Calculated properties

Mo(CH2CHCH2)Cp(CO)2 adsorbed on Mo(321) precovered with 6.6 CO per nm², A = 1.67 nm² / RPBE//rev-vdW-DF2 (remark: the same calculation in rev-vdW-DF2 missed its lab check on clean surfaces; an adsorbate's ring lies on the surface, and has nearly left its metal; an adsorbed state may be short-lived) / change in adsorption energy relative to the clean surface (positive = weaker binding) 1.81 eV
I(ads) on Ru(0001) precovered with C5H5 at 1.9 groups/nm², A = 1.59 nm² / rev-vdW-DF2 (remark: this method missed its lab check on clean surfaces; the clean surface's cell may differ in width) / change in adsorption energy relative to the clean surface (positive = weaker binding) 0.16 eV
RhCl(CO)2 adsorbed on Rh(211) with an H precoverage of 11.2 nm⁻², A = 1.07 nm² / RPBE//rev-vdW-DF2 (remark: the same calculation in rev-vdW-DF2 missed its lab check on clean surfaces; an adsorbed state may be short-lived; it may split as it lands) / change in adsorption energy relative to the clean surface (positive = weaker binding) 0.67 eV
Ir(C2H4)2Cp adsorbed on Ir(211) precovered with 7.7 CO per nm², A = 1.82 nm² / optB88-vdW//rev-vdW-DF2 (remark: the same calculation in rev-vdW-DF2 missed its lab check on clean surfaces; it binds differently on the clean surface) / change in adsorption energy relative to the clean surface (positive = weaker binding) 2.99 eV